DFT results

Hg2GeBi4 (Pm) | r2SCAN+rVV10 | volume per atom 32 Å^3/atom